Computed values

* Co3IrNi2 (space group P2/m): DFT (r2SCAN) net moment 1.3 μB/atom
* B2AsBi (space group R3m), -1% uniaxial strain along [11-20]: DFT (r2SCAN) mean transverse strain 0.146 %